Simulation summary

hexagonal ordered W0.5Mo0.5S2 (P-6m2, no. 187), under biaxial strain of +3% in the (0001) plane, other dimensions fixed / GFN1-xTB (tight binding) (remark: doubtful: it relaxed to a cell whose proportions differ from the given one's by over 8%) / electron effective mass 0.78 mₑ
cubic perovskite calcium hafnate (Pm-3m, no. 221) / WC / electron effective mass 0.50 mₑ
hexagonal MoSeTe (P-6m2, no. 187) / r²SCAN / electron effective mass 0.69 mₑ
tetragonal ordered Mg0.5Zn0.5Se (P-4m2, no. 115) / GGA-PBEsol / electron effective mass 0.13 mₑ
monoclinic GeSi2O6 (C2, no. 5), +2.4% uniaxial deformation along [001], cell otherwise fixed / LDA / electron effective mass 0.53 mₑ
monoclinic Sc3Ga2AlN6 (Cm, no. 8), external pressure of 8 GPa / r²SCAN / electron effective mass 0.73 mₑ
WMoTe4 (Pmmn), +1.5% uniaxial strain along [001], other dimensions held / LDA (remark: doubtful) / electron effective mass 0.67 mₑ
tetragonal KMgBi (P4/nmm, no. 129) / GGA-PBEsol / electron effective mass 0.06 mₑ
trigonal Sn3CdO4 (P3m1, no. 156) / rev-vdW-DF2 / electron effective mass 0.41 mₑ
tetragonal lithium gallate (LiGaO2) (P4/mmm, no. 123), uniaxially strained by +0.8% along [001] / LAK / electron effective mass 0.21 mₑ
triclinic ordered Hf0.75Zr0.25O2 (P1, no. 1), [010]–[001] shear strain: +0.75% / GGA-PBEsol / electron effective mass 1.34 mₑ
tetragonal ordered Hf0.5Zr0.5O2 (P-4m2, no. 115) / mBJ / electron effective mass 1.26 mₑ
defect chalcopyrite mercury gallium selenide, +2% (001) biaxial strain / r²SCAN / electron effective mass 0.14 mₑ
orthorhombic RbScHf2O6 (Amm2, no. 38), external pressure of 5 GPa / GGA-PBE (remark: doubtful) / electron effective mass 1.92 mₑ
tetragonal HgZnSiSe2S2 (P-4, no. 81), +1.5% (110) biaxial strain / GGA-PBEsol / electron effective mass 0.18 mₑ
rhombohedral ScInO3 (R32, no. 155) / LDA / electron effective mass 0.35 mₑ
trigonal Se (P3221), +0.8% biaxial strain in the (0001) plane / r²SCAN+D3(BJ) / electron effective mass 0.22 mₑ
W3S5Se, two-dimensional structure, uniaxial strain εxx = +1.5%, x ∥ shortest lattice vector / GGA-PBE / electron effective mass 0.29 mₑ
cubic cesium germanium iodide / TPSS / electron effective mass 0.11 mₑ
rhombohedral Ca2SrP2O8 (R-3m, no. 166), uniaxially strained by +1.2% along [0001] / vdW-DF-cx / electron effective mass 1.55 mₑ
rhombohedral Sc6InN7 (R-3m, no. 166) / GGA-PBEsol (remark: doubtful: the gap is so narrow that the bands may be inverted) / electron effective mass 0.31 mₑ
w-boron nitride, +2.4% uniaxial deformation along [1-100], cell otherwise fixed / revPBE / electron effective mass 0.43 mₑ
monoclinic ordered Ge0.25Si0.75O2 (C2, no. 5), under biaxial strain of +2% in the (001) plane, other dimensions fixed / GGA-PBEsol / electron effective mass 0.62 mₑ
HfSe2, sheet / GGA-PBEsol / electron effective mass 0.30 mₑ
monoclinic ordered Ge0.3Si0.7 (Cm, no. 8) / LDA (remark: doubtful) / electron effective mass 0.25 mₑ
cubic lead metastannate (PbSnO3) (Pm-3m, no. 221), external pressure of 5 GPa / rev-vdW-DF2 / electron effective mass 0.26 mₑ
monoclinic ordered AlAs0.5P0.5 (P21/m, no. 11) / GGA-PBE (remark: doubtful) / electron effective mass 0.20 mₑ
orthorhombic Cs2AgTaS4 (Fddd, no. 70) / GGA-PBEsol (remark: doubtful) / electron effective mass 2.46 mₑ
rhombohedral ScBi2AlO6 (R3, no. 146) / GGA-PBEsol / electron effective mass 0.56 mₑ
rhombohedral YbZnS2 (R-3m, no. 166), external pressure of 4 GPa / GGA-PBE / electron effective mass 0.32 mₑ
Zn4S2SeTe (Pmm2), -3% biaxial strain in the (010) plane / TPSS / electron effective mass 0.14 mₑ
cubic cesium germanium bromide / GGA-PBEsol / electron effective mass 0.08 mₑ